Calculations on O on Se's site in TlPt2Se3 (P-3m1) with r2SCAN with HSE06 band edges yield a N<sub>unpaired</sub> (q = 0) of 0.00, a N<sub>unpaired</sub> (q = -1) of 1 and a N<sub>unpaired</sub> (q = -2) of 0.00.
With r2SCAN with HSE06 band edges, we obtain for a La atom occupying a Ca lattice site in alpha-calcium fluoride (remark: further charges may be stable) a N<sub>unpaired</sub> (q = +1) of 0.00 and a N<sub>unpaired</sub> (q = 0) of 1.
Calculations on Mn on Zn's site in stannite Cu2ZnGeS4 (I-42m) with r2SCAN with HSE06 band edges (remark: Its formation energy is below zero at every Fermi level, so either the crystal takes up this defect in bulk, or a competing phase that would limit it isn't listed) yield a N<sub>unpaired</sub> (q = 0) of 5.
Calculations on interstitial H in Mg2HgS3 (Fdd2) with r2SCAN with HSE06 band edges yield a N<sub>unpaired</sub> (q = +1) of 0.00, a N<sub>unpaired</sub> (q = 0) of 1 and a N<sub>unpaired</sub> (q = -1) of 0.00.
With r2SCAN with HSE06 band edges, we obtain for N on Ge's site in half-Heusler TiPtGe (F-43m) a N<sub>unpaired</sub> (q = +1) of 0.00, a N<sub>unpaired</sub> (q = 0) of 1, a N<sub>unpaired</sub> (q = -1) of 0.00, a N<sub>unpaired</sub> (q = -2) of 1 and a N<sub>unpaired</sub> (q = -3) of 0.00.
With r2SCAN+rVV10 with HSE06 band edges, we obtain for a Co atom occupying a Mg lattice site in orthorhombic MgZnSe<sub>2</sub> (No. 31) a N<sub>unpaired</sub> (q = +1) of 4, a N<sub>unpaired</sub> (q = 0) of 3 and a N<sub>unpaired</sub> (q = -1) of 2.
With r2SCAN with HSE06 band edges, we obtain for Li on Zn's site in ZnPdF6 (R-3) (remark: further charges may be stable) a N<sub>unpaired</sub> (q = 0) of 1 and a N<sub>unpaired</sub> (q = -1) of 0.00.
Calculations on a N vacancy in orthorhombic Ca(N<sub>3</sub>)<sub>2</sub> (calcium azide) (No. 70) (site 16g at 0.12 0.12 0.5) with r2SCAN with HSE06 band edges yield a N<sub>unpaired</sub> (q = +1) of 0.00, a N<sub>unpaired</sub> (q = 0) of 1 and a N<sub>unpaired</sub> (q = -1) of 2.
With r2SCAN+rVV10 with HSE06 band edges, we obtain for a Si atom occupying an Al lattice site in rhombohedral InAlSb<sub>2</sub> (No. 160) a N<sub>unpaired</sub> (q = +1) of 0.00 and a N<sub>unpaired</sub> (q = 0) of 1.
Calculations on a Mo-on-Bi antisite in monoclinic Cs<sub>5</sub>BiMo<sub>4</sub>O<sub>16</sub> (No. 15) with r2SCAN with HSE06 band edges yield a N<sub>unpaired</sub> (q = +3) of 0.00, a N<sub>unpaired</sub> (q = +2) of 1, a N<sub>unpaired</sub> (q = +1) of 2 and a N<sub>unpaired</sub> (q = 0) of 3.
Calculations on an O vacancy in tetragonal terbium phosphate with r2SCAN with HSE06 band edges (remark: further charges may be stable) yield a N<sub>unpaired</sub> (q = +2) of 0.00, a N<sub>unpaired</sub> (q = 0) of 0.00 and a N<sub>unpaired</sub> (q = -1) of 1.
Calculations on a Ta vacancy in monoclinic LaTa<sub>3</sub>O<sub>9</sub> (No. 12) (site 4i at 0.42 0 0.26) with r2SCAN with HSE06 band edges (remark: further charges may be stable) yield a N<sub>unpaired</sub> (q = +3) of 0.00, a N<sub>unpaired</sub> (q = +2) of 1, a N<sub>unpaired</sub> (q = -1) of 2 and a N<sub>unpaired</sub> (q = -5) of 0.00.